Within PET-MAD-S 1.6 (machine-learned potential), monoclinic Ba2LaTaO6 [No. 14] (-1.2% (010) biaxial strain) is found to have an E_strain of 3.009 meV/atom and an average in-plane stress (tensile positive) of -2.553 GPa.
Sc2GeO5 [C2/c] (+2% uniaxial strain along [010], other dimensions held) was studied in PBEsol, where its E_strain equals 3.745 meV/atom and its stress along the uniaxial loading direction (positive for tension) equals 4.704 GPa.
trigonal Hf2PdNi3Al2 [No. 156] (ε_[11-20] = -1%, uniaxial) was studied in MACE-MPA-0 (machine-learned potential), where its E_strain equals 0.834 meV/atom and its stress along the uniaxial loading direction (positive for tension) equals -1.753 GPa.
Within r2SCAN, monoclinic Rb2AgTlF6 [No. 12] (ε_[100] = +2%, uniaxial) is found to have an E_strain of 0.520 meV/atom and a stress along the uniaxial loading direction (positive for tension) of 0.554 GPa.
Within r2SCAN, LaAsO4 [I41/amd] (-3% biaxial strain in the (001) plane, other dimensions held) (remark: doubtful: two programs disagree under PBEsol) is found to have an E_strain of 24.74 meV/atom.
Within EAM (force field), monoclinic Ni2AgCu2Al5 [No. 12] (+2.4% (010) biaxial strain, out-of-plane dimension fixed) (remark: doubtful: it relaxed to a cell whose proportions differ from the given one's by over 8%) is found to have an E_strain of 11.05 meV/atom and an average in-plane stress (tensile positive) of 4.390 GPa.
monoclinic AlInB8P6Sb4 [No. 6] (ε_[010] = -2%, uniaxial) was studied in r2SCAN, where its E_strain equals 4.554 meV/atom and its stress along the uniaxial loading direction (positive for tension) equals -4.459 GPa.
Within SOGGA, monoclinic Cd2Sn2PSb3 [No. 5] (+2.4% (001) biaxial strain) is found to have an E_strain of 7.364 meV/atom and an average in-plane stress (tensile positive) of 1.615 GPa.
Within PET-OMat-S (machine-learned potential), trigonal In5AlN4P2 [No. 156] (+2% [11-20] uniaxial strain, lateral dimensions fixed) is found to have an E_strain of 2.708 meV/atom and a stress along the uniaxial loading direction (positive for tension) of 2.390 GPa.
Within PET-OMat-S (machine-learned potential), wurtzite indium phosphide [No. 186] (-2.4% (10-10) biaxial strain) is found to have an E_strain of 11.08 meV/atom and an average in-plane stress (tensile positive) of -2.867 GPa.
AgRu2Al3In [Amm2] (+3.6% biaxial strain in the (001) plane, other dimensions held) was studied in PET-OMat-S (machine-learned potential), where its E_strain equals 32.85 meV/atom and its average in-plane stress (tensile positive) equals 8.409 GPa.
triclinic C8H10N2O6 [No. 1] (ε_[100] = -2.4%, uniaxial) was studied in rVV10 (remark: doubtful: the cell isn't fully relaxed), where its E_strain equals 0.164 meV/atom and its stress along the uniaxial loading direction (positive for tension) equals -0.433 GPa.
InBi [P4/nmm] (+2.4% biaxial strain in the (110) plane, other dimensions held) was studied in PET-MAD-S 1.6 (machine-learned potential) (remark: doubtful: it relaxed to a cell whose proportions differ from the given one's by over 8%), where its E_strain equals 5.450 meV/atom and its average in-plane stress (tensile positive) equals 1.089 GPa.
Mo2C [Pbcn] (+1.5% biaxial strain in the (100) plane, other dimensions held) was studied in MACE-MPA-0 (machine-learned potential), where its E_strain equals 11.02 meV/atom and its average in-plane stress (tensile positive) equals 9.150 GPa.
Within GFN1-xTB (tight binding), cubic Pt7Pb [No. 225] (+1% (110) biaxial strain) is found to have an E_strain of 0.881 meV/atom and an average in-plane stress (tensile positive) of 1.038 GPa.
Within MACE-MPA-0 (machine-learned potential), tetragonal Ga4AlAs5 [No. 82] (+1.5% (001) biaxial strain, out-of-plane dimension fixed) is found to have an E_strain of 4.639 meV/atom and an average in-plane stress (tensile positive) of 2.006 GPa.
monoclinic Cd2Ge3O8 [No. 12] (ε_[100] = -2.4%, uniaxial) was studied in PBEsol, where its E_strain equals 3.591 meV/atom and its stress along the uniaxial loading direction (positive for tension) equals -4.065 GPa.
Within PET-OMAD-S (machine-learned potential), triclinic Co8P8Te5Se3 [No. 1] (-1% (001) biaxial strain) is found to have an E_strain of 3.272 meV/atom and an average in-plane stress (tensile positive) of -3.400 GPa.
Within MACE-MPA-0 (machine-learned potential), hexagonal W3Co2Al3 [No. 189] (-2.4% (11-20) biaxial strain) is found to have an E_strain of 9.662 meV/atom and an average in-plane stress (tensile positive) of -4.176 GPa.
Within PBEsol, orthorhombic BaCaTi2O6 [No. 25] (+2.4% (100) biaxial strain) is found to have an E_strain of 8.351 meV/atom and an average in-plane stress (tensile positive) of 4.169 GPa.
Within rev-vdW-DF2, hexagonal In2SeS [No. 187] (+2% (0001) biaxial strain, out-of-plane dimension fixed) is found to have an E_strain of 5.870 meV/atom and an average in-plane stress (tensile positive) of 1.615 GPa.
tetragonal V7Rh [No. 139] (-1% (001) biaxial strain) was studied in MACE-MPA-0 (machine-learned potential), where its E_strain equals 2.657 meV/atom and its average in-plane stress (tensile positive) equals -3.185 GPa.
Within HSE06, hexagonal Hf3Ti3CoSeS [No. 174] (-1.6% (0001) biaxial strain) (remark: doubtful) is found to have an E_strain of 6.594 meV/atom.
monoclinic Ag10AlCd [No. 12] (-2.25% (010) biaxial strain) was studied in r2SCAN (remark: doubtful), where its E_strain equals 8.182 meV/atom.
Within r2SCAN, monoclinic Ni10HgAu [No. 12] (shear strain of +6.75% between the [010] and [100] directions) (remark: doubtful) is found to have an E_strain of 19.41 meV/atom and a shear stress component of 7.714 GPa.
orthorhombic Cd3CaO4 [No. 65] (-0.5% (001) biaxial strain) was studied in PET-MAD-S 1.6 (machine-learned potential), where its E_strain equals 0.422 meV/atom and its average in-plane stress (tensile positive) equals -1.056 GPa.
Within PET-OMat-S (machine-learned potential), orthorhombic Ti3Ni4Ge4 [No. 71] (-0.5% (001) biaxial strain) is found to have an E_strain of 0.640 meV/atom and an average in-plane stress (tensile positive) of -1.447 GPa.
Within PET-MAD-S 1.6 (machine-learned potential), rhombohedral MgIn2HfO6 [No. 148] (ε_[1-100] = -1.5%, uniaxial) is found to have an E_strain of 1.907 meV/atom and a stress along the uniaxial loading direction (positive for tension) of -3.256 GPa.
trigonal GaAl5P6 [No. 157] (ε_[11-20] = +0.5%, uniaxial) was studied in SevenNet-l3i5 (machine-learned potential), where its E_strain equals 0.183 meV/atom and its stress along the uniaxial loading direction (positive for tension) equals 0.567 GPa.
Within SevenNet-l3i5 (machine-learned potential), monoclinic Sr4NbSb3O14 [No. 8] (+2% (001) biaxial strain) is found to have an E_strain of 8.450 meV/atom and an average in-plane stress (tensile positive) of 4.496 GPa.
Within MACE-MPA-0 (machine-learned potential), trigonal Hf2CoCu3Al2 [No. 156] (ε_[11-20] = -0.8%, uniaxial) is found to have an E_strain of 0.542 meV/atom and a stress along the uniaxial loading direction (positive for tension) of -1.435 GPa.
Within PET-OMat-S (machine-learned potential), Co7Pt [Fm-3m] (+3% biaxial strain in the (001) plane) is found to have an E_strain of 13.52 meV/atom and an average in-plane stress (tensile positive) of 5.900 GPa.